La7Nb3W4O30 (space group R3), (10-10) surface by r²SCAN → surface energy σ 0.70 J/m2
Gd5Te7 (space group P-1), (1-10) surface by r²SCAN → surface energy σ 0.45 J/m2
Fe3Co7 (space group C2/m), (010) surface by r²SCAN → surface energy σ 2.53 J/m2
Ta3N (space group P6_322), (21-31) surface by r²SCAN → surface energy σ 2.80 J/m2
La3TiO (space group Pm-3m), (211) surface by PBEsol → surface energy σ 1.11 J/m2
chalcopyrite zinc tin arsenide (space group I-42d), (101) surface by r2SCAN+rVV10 (remark: may be polar) → surface energy σ 0.93 J/m2
Li2BaMg2Ge2 (space group R-3m), (0001) surface by r2SCAN+rVV10 → surface energy σ 0.85 J/m2
Cu3SiTe4 (space group I-42m), (110) surface by r2SCAN+rVV10 → surface energy σ 0.60 J/m2